Computed values

At the PBEsol level, Ba3GeO (space group Imma) shows an enthalpy of formation of -1.39 eV per atom.

According to r²SCAN, WV2HfO10 (space group P4) has an enthalpy of formation of -2.68 eV per atom.

At the LDA level, SnZnAg2S2Se2 (space group Fmm2) shows an enthalpy of formation of -0.36 eV per atom.

At the r²SCAN level, Pt8Sn (space group I4/mmm) shows an enthalpy of formation of -0.17 eV per atom.

At the r²SCAN level, PtZrY (space group P4/nmm) shows an enthalpy of formation of -0.92 eV per atom.

At the LDA level, MgCaSi2P4 (space group I-4) (remark: doubtful: it includes the strain energy of another functional's geometry) shows an enthalpy of formation of -0.52 eV per atom.

At the r²SCAN level, ordered Hg0.5Cd0.5C2N2S2 (space group I-4) shows an enthalpy of formation of 0.11 eV per atom.

According to PBEsol, PdCaO3 (space group R-3) has an enthalpy of formation of -1.57 eV per atom.